Ga₂AlInP₃As (Cm) was studied in PET-OMat-S+D3(BJ) (machine-learned potential), where its bulk modulus equals 74 GPa.